DFT results

At the DFT (r2SCAN) level, an isolated Pd impurity in B1 hafnium(III) nitride shows a heat of solution of Pd on Hf's site of 2.33 eV, a heat of solution of Pd on Hf's site at saturation of 3.12 eV and a change of volume by one atom of Pd on Hf's site of 3.8 Å³.